Crystal, Space group, Case, Functional, Remark, Result
SnGe₃Se₂Te₂, Cm, -, DFT (PBEsol), doubtful, direction-averaged hole mass m_h (harmonic mean) 0.183 m_e
WMoTe4, Cm, -, DFT (LDA), -, direction-averaged hole mass m_h (harmonic mean) 1.520 m_e
CuTe₂Cl, P2₁/c, "2D sheet, 1-layer-thick film", DFT (LDA), -, direction-averaged hole mass m_h (harmonic mean) 0.751 m_e
PbGeBr₂I₂, P2/m, -, rVV10, doubtful, direction-averaged hole mass m_h (harmonic mean) 0.529 m_e
ZnLa2O4, I4/mmm, -, PBE+D3+U, doubtful, direction-averaged hole mass m_h (harmonic mean) 0.838 m_e
LaY2ScO6, R3, -, PW91, -, direction-averaged hole mass m_h (harmonic mean) 2.005 m_e
Al₃YP₃N, Cm, -, DFT (PBE), -, direction-averaged hole mass m_h (harmonic mean) 0.490 m_e; formation energy referenced to the Cm phases of YAl₃N₄ and YAl₃P₄ -81.11 meV per atom
Ga₂TeSe, P6₃mc, "2D sheet, 3 monolayers", revTPSS, -, direction-averaged hole mass m_h (harmonic mean) 1.742 m_e
WSSe, P-3m1, -, DFT (LDA), -, direction-averaged hole mass m_h (harmonic mean) 0.804 m_e
Ga₃ScZn₂O₈, R3̄m, -, DFT (PBEsol), -, direction-averaged hole mass m_h (harmonic mean) 1.532 m_e
SnCdSi₂O₇, C2, -, DFT (r2SCAN), -, direction-averaged hole mass m_h (harmonic mean) 1.820 m_e
Ti₄N₄Cl₃Br, Fmm2, -, DFT (LDA), doubtful, direction-averaged hole mass m_h (harmonic mean) 0.268 m_e
GaInAl₃P₃As₂, Pm, -, DFT (PBE), -, direction-averaged hole mass m_h (harmonic mean) 0.298 m_e
AlGa₂Li₃SO₅, P1, -, PBE+D3(BJ), -, direction-averaged hole mass m_h (harmonic mean) 1.074 m_e
antimonselite (Sb₂Se₃), -, "2D sheet, 1-layer-thick film", r2SCAN+D3(BJ), doubtful, direction-averaged hole mass m_h (harmonic mean) 0.588 m_e
Ir₂SbAsS₂, P2₁, -, DFT (PBEsol), -, direction-averaged hole mass m_h (harmonic mean) 0.471 m_e
HfSSe, P3m1, "2D sheet, 3 monolayers", DFT (r2SCAN), -, direction-averaged hole mass m_h (harmonic mean) 0.233 m_e
orthorhombic SnSe, Pnma, "2D sheet, 1-layer-thick film", LAK, doubtful, direction-averaged hole mass m_h (harmonic mean) 0.130 m_e
CdZn₃S₂SeTe, Cm, -, DFT (PBEsol), -, direction-averaged hole mass m_h (harmonic mean) 0.245 m_e; formation energy referenced to the Pm phases of Cd₄S₂SeTe and Zn₄S₂SeTe 14.95 meV per atom
ScInN₂, Pmmn, -, DFT (PBE), doubtful, direction-averaged hole mass m_h (harmonic mean) 0.598 m_e
Ga₄In₂P₃As₃, Cm, -, DFT (PBEsol), -, direction-averaged hole mass m_h (harmonic mean) 0.117 m_e; formation energy referenced to the Cm phases of In₂PAs and Ga₂PAs 16.07 meV per atom
Zn₂Mg₂Cd₄Se₃Te₅, Pm, -, PW91, -, direction-averaged hole mass m_h (harmonic mean) 0.236 m_e
Bi2Sb2Se3Te3, Pm, -, r2SCAN+D4, -, direction-averaged hole mass m_h (harmonic mean) 0.126 m_e
PtSnS₃Se, Pm, "2D sheet, 2 monolayers", PBE+D3(BJ), -, direction-averaged hole mass m_h (harmonic mean) 0.767 m_e